DFT results

[GW (G0W0@PBE)] rutile magnesium fluoride, -1.5% uniaxial strain along [100]: computed smallest direct gap = 11.41 eV [experiment: unstrained MgF2 (P42/mnm): optical gap 11.8 eV (single crystal, approximate one-photon absorption edge)]
[PBE+D3(BJ)] InGaSSe (P6̄m2, #187), -3% uniaxial strain along [1-100]: energy relative to the unstrained cell = 5.293 meV/atom, uniaxial stress, positive in tension = -2.204 GPa